Q: What does LDA give for SnGeO₂ (space group Cmc2₁)?
A: The calculated lowest direct band-gap energy E_dir is 2.074 eV.

Task: estimate the GGA-PBE result for a freestanding sheet of SnSSe (constrained to the WSSe lattice) (remark: doubtful).
Answer: E_vac − E_F 5.5 eV

Q: What does r²SCAN give for Li2SbNbO6 (space group R-3) (-1% uniaxial strain along [11-20]) (remark: doubtful)?
A: The electron effective mass m* is 0.73 mₑ.

Q: What does GGA-PBEsol give for a sheet of Bi5SbSeTe8 (+1.5% uniaxial strain along a shortest lattice vector, other dimensions held)?
A: The electron affinity χ is 4.7 eV.

Q: What does GGA-PBEsol give for Ge₂SnN₄ (space group Pm)?
A: The V/N is 14 Å3/atom.

Task: estimate the GGA-PBEsol result for PtPdSi₂ (space group Pmc2₁).
Answer: enthalpy of formation -0.7 eV per atom

Task: estimate the GGA-PBEsol result for Zn₃Ge₂ (space group P4/mbm) (under 16 GPa pressure).
Answer: electronic DOS in a window of about ±0.2 eV centered on the Fermi energy 0.332 states/eV per atom

Task: estimate the GGA-PBE result for HfSi₂C₃ (space group P3m1).
Answer: directionally averaged hole effective mass (harmonic mean) 0.325 mₑ

Task: estimate the GGA-PBEsol result for CdZnO₂ (space group Cm) (under biaxial strain of -1% in the (001) plane).
Answer: lattice parameter a 17.38 angstrom, b-axis length 3.327 angstrom, c-axis length 6.027 angstrom, ρ 6.308 g cm⁻³, mean nearest-neighbour distance 2.022 angstrom and shortest bond length from Zn to its first coordination sphere 1.953 angstrom

Q: What does LAK give for FePdAgIn (space group F4̄3m)?
A: The Fermi-level density of states is 0.438 states/eV per atom, the average electron speed at the Fermi level is 5.603 10⁵ m/s, the spin polarization ratio near the Fermi energy is -41.18 % and the largest atomic spin magnetic moment is 3.311 Bohr magnetons.

Task: estimate the WC result for Cd2SSe (space group Pmn21) (remark: doubtful: it includes the strain energy of another functional's geometry).
Answer: energy per atom referenced to the Cm atomic arrangement -0.949 meV atom⁻¹

Q: What does GGA-PBE give for cubic Hf3N4 (space group I-43d) (-1% biaxial strain in the (111) plane)?
A: The directionally averaged hole effective mass (harmonic mean) is 0.523 mₑ and the avg. in-plane stress (+ = tension) is -4.501 GPa.